Calculated properties

dissociation of adsorbed cyclo[C(O)CH2CHCHCHCHCHCH] into cyclo[C(O)CHCHCHCHCHCHCH]* and H* on Cu(111); harmonic transition-state theory on RPBE//rev-vdW-DF2 (remark: the reactant is unbound in this method, so this means little); log₁₀ of the forward rate constant k_f (s⁻¹) at 200 °C: 3.9; log₁₀ of the forward rate constant k_f (s⁻¹) at 300 °C: 5.6; log₁₀ of the forward rate constant k_f (s⁻¹) at 400 °C: 6.8
dissociation of adsorbed cyclo[C(CH2CH3)CH2CH2CH2CH2CH2] into cyclo[C(CH2CH3)CH2CH2CH2CH2CH]* and H* on Mo(111); harmonic transition-state theory on RPBE//rev-vdW-DF2; log₁₀ of the forward rate constant k_f (s⁻¹) at 200 °C: 9.3; log₁₀ of the forward rate constant k_f (s⁻¹) at 300 °C: 9.9; log₁₀ of the forward rate constant k_f (s⁻¹) at 400 °C: 10.3; log10 k_b (s⁻¹ per site, unit coverages) at 300 °C: 6.6
*CHCCCH2CHC → *CHCCCHCHC + *H over Rh(211); harmonic transition-state theory on RPBE//rev-vdW-DF2; log₁₀ of the forward rate constant k_f (s⁻¹) at 200 °C: 2.6; log₁₀ of the forward rate constant k_f (s⁻¹) at 300 °C: 4.5; log₁₀ of the forward rate constant k_f (s⁻¹) at 400 °C: 5.8; log10 k_b (s⁻¹ per site, unit coverages) at 300 °C: 3.1
the reaction NH3* → NH2* + H* on Ru(0001) precovered with 9.8 CH per nm², 1.02 nm² cell; harmonic transition-state theory on RPBE//rev-vdW-DF2 (remark: the barrier may be too high, as the path starts above the reactants' lowest state); log₁₀ of the forward rate constant k_f (s⁻¹) at 200 °C: 0.1; log₁₀ of the forward rate constant k_f (s⁻¹) at 300 °C: 2.2; log₁₀ of the forward rate constant k_f (s⁻¹) at 400 °C: 3.8; log10 k_b (s⁻¹ per site, unit coverages) at 300 °C: 1.9
breakdown of CCH2CH2CCCHCHC* into CCH2CH2C* and CCHCHC* on an Ir(111) surface carrying a preadsorbed O layer of 5.8 atoms per nm², in-plane cell area 1.03 nm²; harmonic transition-state theory on RPBE//rev-vdW-DF2 (remark: the layer rearranges into a higher form than its reference, and a lower one may exist; the barrier may be too high, as the path starts above the reactants' lowest state); log₁₀ of the forward rate constant k_f (s⁻¹) at 200 °C: -2.0; log₁₀ of the forward rate constant k_f (s⁻¹) at 300 °C: 0.7; log₁₀ of the forward rate constant k_f (s⁻¹) at 400 °C: 2.7
the reaction SiHBr3* → SiBr3* + H* on Si-terminated tetragonal MoSi2(112); harmonic transition-state theory on optB88-vdW//rev-vdW-DF2 (remark: the same calculation in rev-vdW-DF2 missed its lab check on barriers); log₁₀ of the forward rate constant k_f (s⁻¹) at 200 °C: 8.3; log₁₀ of the forward rate constant k_f (s⁻¹) at 300 °C: 9.0; log₁₀ of the forward rate constant k_f (s⁻¹) at 400 °C: 9.5; log10 k_b (s⁻¹ per site, unit coverages) at 300 °C: -2.3; log10 of the reaction probability per gas-surface collision at 300 °C: -2.7
reaction Co(iPr-dad)* → Co(CH3CH(CH3)NCHCNCH(CH3)CH3)* + H* on Co/Si-terminated CoSi(100), iPr-dad: 1,4-diisopropyl-1,4-diazabutadiene; harmonic transition-state theory on rev-vdW-DF2 (remark: this method missed its lab check on barriers; the program warned about an electronic state); log₁₀ of the forward rate constant k_f (s⁻¹) at 200 °C: 8.5; log₁₀ of the forward rate constant k_f (s⁻¹) at 300 °C: 9.5; log₁₀ of the forward rate constant k_f (s⁻¹) at 400 °C: 10.2; log10 k_b (s⁻¹ per site, unit coverages) at 300 °C: 8.2
the reaction Ti(NH2)CpCl2* → TiCp(NH)Cl2* + H* on N/Ti-terminated TiN(100); harmonic transition-state theory on r²SCAN+rVV10//rev-vdW-DF2 (remark: the same calculation in rev-vdW-DF2 missed its lab check on barriers; further bonds break past the saddle); log₁₀ of the forward rate constant k_f (s⁻¹) at 200 °C: 1.6; log₁₀ of the forward rate constant k_f (s⁻¹) at 300 °C: 3.6; log₁₀ of the forward rate constant k_f (s⁻¹) at 400 °C: 5.0; log10 k_b (s⁻¹ per site, unit coverages) at 300 °C: 8.4
Ta(NH3)Cl5* → Ta(HCl)(NH2)Cl4* on the N-terminated ε-TaN(10-11) surface; harmonic transition-state theory on optB88-vdW//rev-vdW-DF2 (remark: the same calculation in rev-vdW-DF2 missed its lab check on barriers; only an estimate, as no saddle converged); log₁₀ of the forward rate constant k_f (s⁻¹) at 200 °C: -15.1; log₁₀ of the forward rate constant k_f (s⁻¹) at 300 °C: -9.7; log₁₀ of the forward rate constant k_f (s⁻¹) at 400 °C: -5.9; log10 of the reverse rate coefficient in s⁻¹ at 300 °C: 13.1